{"compound": "monoclinic rhodium iridium boride (RhIrB)", "space_group": "#11", "method": "r2SCAN", "C_abs/V of a small sphere in water (400–700 nm) [μm²/μm³]": 15, "C_abs/V of a small sphere in water (700–1350 nm) [μm²/μm³]": 3.9}
{"compound": "hexagonal thorium ruthenium silicide (ThRu3Si2)", "space_group": "#191", "method": "r2SCAN", "C_abs/V of a small sphere in water (400–700 nm) [μm²/μm³]": 15, "C_abs/V of a small sphere in water (700–1350 nm) [μm²/μm³]": 4.5}
{"compound": "Sr3Pt8Au", "space_group": "R3m", "method": "r2SCAN", "C_abs/V of a small sphere in water (400–700 nm) [μm²/μm³]": 17, "C_abs/V of a small sphere in water (700–1350 nm) [μm²/μm³]": 4.8}
{"compound": "hexagonal intermetallic GdCd3", "space_group": "#194", "method": "r2SCAN", "C_abs/V of a small sphere in water (400–700 nm) [μm²/μm³]": 22, "C_abs/V of a small sphere in water (700–1350 nm) [μm²/μm³]": 4.9}
{"compound": "cubic magnesium scandium telluride (MgSc6Te8)", "space_group": "#225", "method": "r2SCAN+rVV10", "C_abs/V of a small sphere in water (400–700 nm) [μm²/μm³]": 9.9, "C_abs/V of a small sphere in water (700–1350 nm) [μm²/μm³]": 15}
{"compound": "tetragonal intermetallic Rh3IrPt4", "space_group": "#139", "method": "r2SCAN", "C_abs/V of a small sphere in water (400–700 nm) [μm²/μm³]": 7.9, "C_abs/V of a small sphere in water (700–1350 nm) [μm²/μm³]": 1.6}
{"compound": "Sc2PdPt", "space_group": "Fm-3m", "method": "r2SCAN", "C_abs/V of a small sphere in water (400–700 nm) [μm²/μm³]": 31, "C_abs/V of a small sphere in water (700–1350 nm) [μm²/μm³]": 6.3}
{"compound": "orthorhombic calcium nickel phosphide (Ca3Ni2P3)", "space_group": "#63", "method": "r2SCAN", "C_abs/V of a small sphere in water (400–700 nm) [μm²/μm³]": 17, "C_abs/V of a small sphere in water (700–1350 nm) [μm²/μm³]": 6.2}
{"compound": "monoclinic intermetallic Ca8Mg2Rh", "space_group": "#12", "method": "r2SCAN", "C_abs/V of a small sphere in water (400–700 nm) [μm²/μm³]": 53, "C_abs/V of a small sphere in water (700–1350 nm) [μm²/μm³]": 6.2}
{"compound": "orthorhombic rhodium palladium silicide (RhPd3Si2)", "space_group": "#26", "method": "r2SCAN", "C_abs/V of a small sphere in water (400–700 nm) [μm²/μm³]": 14, "C_abs/V of a small sphere in water (700–1350 nm) [μm²/μm³]": 5.0}
{"compound": "Sr2GaGe3", "space_group": "Cm", "method": "r2SCAN", "C_abs/V of a small sphere in water (400–700 nm) [μm²/μm³]": 9.3, "C_abs/V of a small sphere in water (700–1350 nm) [μm²/μm³]": 6.7}
{"compound": "tetragonal intermetallic Co4InSn6", "space_group": "#121", "method": "r2SCAN", "C_abs/V of a small sphere in water (400–700 nm) [μm²/μm³]": 8.5, "C_abs/V of a small sphere in water (700–1350 nm) [μm²/μm³]": 4.5}
{"compound": "monoclinic intermetallic SrZn3In9", "space_group": "#12", "method": "r2SCAN", "C_abs/V of a small sphere in water (400–700 nm) [μm²/μm³]": 5.5, "C_abs/V of a small sphere in water (700–1350 nm) [μm²/μm³]": 1.6}
{"compound": "BaPt4Ge", "space_group": "C2/m", "method": "r2SCAN", "C_abs/V of a small sphere in water (400–700 nm) [μm²/μm³]": 16, "C_abs/V of a small sphere in water (700–1350 nm) [μm²/μm³]": 4.6}
{"compound": "Y3Pd4In4", "space_group": "Immm", "method": "r2SCAN", "C_abs/V of a small sphere in water (400–700 nm) [μm²/μm³]": 20, "C_abs/V of a small sphere in water (700–1350 nm) [μm²/μm³]": 5.9}
{"compound": "monoclinic Cu2BS3", "space_group": "#9", "method": "r2SCAN", "C_abs/V of a small sphere in water (400–700 nm) [μm²/μm³]": 4.8, "C_abs/V of a small sphere in water (700–1350 nm) [μm²/μm³]": 22}
{"compound": "tetragonal palladium indium antimonide (Pd9InSb2)", "space_group": "#123", "method": "r2SCAN", "C_abs/V of a small sphere in water (400–700 nm) [μm²/μm³]": 13, "C_abs/V of a small sphere in water (700–1350 nm) [μm²/μm³]": 2.9}
{"compound": "hexagonal Ti3Ni3GeSi2", "space_group": "#189", "method": "r2SCAN", "C_abs/V of a small sphere in water (400–700 nm) [μm²/μm³]": 13, "C_abs/V of a small sphere in water (700–1350 nm) [μm²/μm³]": 4.4}
{"compound": "orthorhombic calcium iron arsenide (CaFe4As3)", "space_group": "#62", "method": "r2SCAN", "C_abs/V of a small sphere in water (400–700 nm) [μm²/μm³]": 19, "C_abs/V of a small sphere in water (700–1350 nm) [μm²/μm³]": 5.7}
{"compound": "AgGa6Al", "space_group": "P-1", "method": "r2SCAN", "C_abs/V of a small sphere in water (400–700 nm) [μm²/μm³]": 6.1, "C_abs/V of a small sphere in water (700–1350 nm) [μm²/μm³]": 1.8}
{"compound": "hexagonal intermetallic PrCuSn", "space_group": "#194", "method": "r2SCAN", "C_abs/V of a small sphere in water (400–700 nm) [μm²/μm³]": 17, "C_abs/V of a small sphere in water (700–1350 nm) [μm²/μm³]": 5.5}
{"compound": "tetragonal intermetallic Ca2NiZn4Ga3", "space_group": "#115", "method": "r2SCAN", "C_abs/V of a small sphere in water (400–700 nm) [μm²/μm³]": 20, "C_abs/V of a small sphere in water (700–1350 nm) [μm²/μm³]": 4.9}
{"compound": "orthorhombic intermetallic TaV3Mo8", "space_group": "#65", "method": "r2SCAN", "C_abs/V of a small sphere in water (400–700 nm) [μm²/μm³]": 9.9, "C_abs/V of a small sphere in water (700–1350 nm) [μm²/μm³]": 3.6}
{"compound": "orthorhombic intermetallic Cu2AuZn5", "space_group": "#69", "method": "r2SCAN", "C_abs/V of a small sphere in water (400–700 nm) [μm²/μm³]": 15, "C_abs/V of a small sphere in water (700–1350 nm) [μm²/μm³]": 2.6}
{"compound": "Y2Pt4In3Ge", "space_group": "P-4m2", "method": "r2SCAN", "C_abs/V of a small sphere in water (400–700 nm) [μm²/μm³]": 20, "C_abs/V of a small sphere in water (700–1350 nm) [μm²/μm³]": 4.9}
{"compound": "tetragonal manganese cobalt arsenide (Mn3Co4As)", "space_group": "#139", "method": "r2SCAN", "C_abs/V of a small sphere in water (400–700 nm) [μm²/μm³]": 7.3, "C_abs/V of a small sphere in water (700–1350 nm) [μm²/μm³]": 6.9}
{"compound": "cubic intermetallic ThNi4Cd", "space_group": "#216", "method": "r2SCAN", "C_abs/V of a small sphere in water (400–700 nm) [μm²/μm³]": 15, "C_abs/V of a small sphere in water (700–1350 nm) [μm²/μm³]": 4.4}
{"compound": "TiNi4P2", "space_group": "P42/mnm", "method": "r2SCAN", "C_abs/V of a small sphere in water (400–700 nm) [μm²/μm³]": 16, "C_abs/V of a small sphere in water (700–1350 nm) [μm²/μm³]": 5.9}
{"compound": "monoclinic intermetallic SrSn2Bi2", "space_group": "#11", "method": "r2SCAN+rVV10", "C_abs/V of a small sphere in water (400–700 nm) [μm²/μm³]": 11, "C_abs/V of a small sphere in water (700–1350 nm) [μm²/μm³]": 3.1}
{"compound": "cubic intermetallic SrCaZnAl", "space_group": "#216", "method": "r2SCAN", "C_abs/V of a small sphere in water (400–700 nm) [μm²/μm³]": 25, "C_abs/V of a small sphere in water (700–1350 nm) [μm²/μm³]": 9.0}
{"compound": "monoclinic intermetallic Sc4ZnGa", "space_group": "#11", "method": "r2SCAN", "C_abs/V of a small sphere in water (400–700 nm) [μm²/μm³]": 18, "C_abs/V of a small sphere in water (700–1350 nm) [μm²/μm³]": 5.2}
{"compound": "monoclinic intermetallic YAu11In", "space_group": "#12", "method": "r2SCAN", "C_abs/V of a small sphere in water (400–700 nm) [μm²/μm³]": 24, "C_abs/V of a small sphere in water (700–1350 nm) [μm²/μm³]": 3.1}